Calculated properties

Compound, Case, Functional, Remark, Isotropic ¹¹⁵In hyperfine coupling a [MHz], Axial ¹¹⁵In hyperfine coupling b (A∥ = a + 2b) [MHz]
cubic In₂O₃, "Zn_In-N_O, charge +2, spin 1, on the In site with 6 O at a mean 2.19 Å, about C1 symmetry, nucleus: In with 5 O at 2.10 to 2.17 Å, 2.64 Å from the atom with the most spin", PBEsol on HSE06 geometries, the isotropic part lacks core polarization, 30.2, 5.78